{"formula": "regular Ge-O bond near the interface of GeO2 on Ge(001)", "case": "1.4 Å into the amorphous GeO2 from interface 1, total charge 0, reaction: Ge-O + HF → Ge-F + H-O", "xc": "r2SCAN", "remark": "one path at one site in one model; may include a change elsewhere in the stack; the bonds that change differ from those named; more than one step, with one saddle converged; the reactants have a lower arrangement; not checked against measurements", "barrier for the forward reaction [eV]": 0.46}
{"formula": "[Ti(C4H5O4)(OH)3(H2O)](aq)", "case": "octahedral, singlet, ligand bound by 2 carboxyl O, protonated at carboxyl O; ligand, in any protonation state: succinate", "xc": "B3LYP-D4/C-PCM with 12 explicit outer waters", "⟨r(Ti–O_carboxyl)⟩ [Å]": 2.204, "mean Ti–O(hydroxido) bond length [Å]": 1.827, "mean Ti–O(H2O) bond length [Å]": 2.187, "number of H-bonds donated to outer-shell waters": 6, "number of H-bonds accepted by the solute from the outer waters": 8}
{"formula": "4H-SiC", "sg": "P63mc", "case": "B on C's site next to N on C's site, 4H polytype, charge +1, spin 1/2, on the hexagonal site of C and the quasi-cubic site of C, about C1 symmetry, nucleus: Si with 3 C at 1.87 to 1.91 Å and 1 B at 1.98 Å, 1.98 Å from the atom with the most spin", "xc": "DD-PBE0 on HSE06 geometries", "Voronoi atomic spin population ρ [electrons]": 0.049}
{"formula": "TiSi2", "sg": "Cmcm", "case": "H trapped at a vacancy of Si, the lowest of the inequivalent Si sites, H next to 3 Ti and 3 Si", "xc": "r2SCAN", "remark": "rough, from a coarse k-mesh", "relaxation volume [Å^3]": -3.7}
{"formula": "vacuum-separated HfO2 (110) slab containing 6 cation planes and constructed from the tetragonal structure (space group P42/nmc)", "case": "indexed with a = 3.6 Å, b = 3.6 Å, c = 5.2 Å, slab cell relaxed in plane at fixed symmetry, per-area values normalized to the as-cut area, no adsorbates", "xc": "r²SCAN+rVV10", "remark": "not checked against measurements; keeps its phase only while its symmetry is held", "surface energy γ (mean of both faces) [J m⁻²]": 2.19, "energy with respect to the bulk monoclinic (P21/c) phase [meV per cation]": 719.8, "magnitude of the vacuum-level offset between the two faces [eV]": 0.00}
{"formula": "H-covered GaN(0001) surface with (2×2) periodicity and N adatoms", "case": "reaction H* → H(g) (desorption of a radical) at a surface N adatom, periodic surface cell, 1.05 nm²", "xc": "r²SCAN+rVV10", "remark": "not checked against measurements", "calculated desorption energy [eV]": 4.85}
{"formula": "single molybdenum atom on the (111) face of copper", "xc": "transition-state theory on RPBE with r²SCAN+rVV10's prefactor", "remark": "the same calculation in r2SCAN+rVV10 missed its lab check on barriers; only a scale, as the barrier is under 3 kT", "surface-diffusion hop rate per path, lowest-barrier direction, 25 °C [s⁻¹]": 5.6e+11, "surface-diffusion hop rate per path, lowest-barrier direction, 100 °C [s⁻¹]": 6.5e+11, "surface-diffusion hop rate per path, lowest-barrier direction, 250 °C [s⁻¹]": 7.7e+11, "surface-diffusion hop rate per path, lowest-barrier direction, 400 °C [s⁻¹]": 8.4e+11}
{"formula": "polar Pca2₁ phase of ZrO2 with 6.25 cat.% Gd and compensating vacancies on 1.56% of O sites", "case": "(001)-oriented film, ε = +1% (biaxial), one Zr30Gd2O63 special quasirandom structure, monodomain, x1 along the long cell axis, x3 along P referenced to fluorite", "xc": "LDA", "remark": "not checked against measurements", "stiffness tensor element c11 [GPa]": 345, "stiffness tensor element c22 [GPa]": 375, "stiffness tensor element c33 [GPa]": 365, "stiffness tensor element c23 [GPa]": 131, "stiffness tensor element c13 [GPa]": 123, "stiffness tensor element c12 [GPa]": 139}